Simulation summary

CH$_3$C(O)$_2$CHC(CH$_2$)O* + O* → CH$_3$C(O)$_2$CHC(CH)O* + OH* on Ru(10$\bar{1}$1)
functional: rev-vdW-DF2
remark: not checked against measurements
ΔE of reaction with adsorbates at infinite separation: 0.65 eV